| compound | symmetry | method | E_form [eV atom⁻¹] |
|---|---|---|---|
| Hg₂I₂S | P3m1 | DFT-PBE | -0.2 |